Task: estimate the LAK on r2SCAN geometries result for an O atom (bonded to 1 In, 1 Ga and 2 Zn at 1.83 to 2.12 Å) in a-InGaZnO₄ (cooling rate 3 K/ps) (non-defective cell, melt-quench realization 1) (remark: such values missed their lab check; a learned potential made the glass).
Answer: ¹⁷O NMR quadrupolar coupling parameter C_Q -2.88 MHz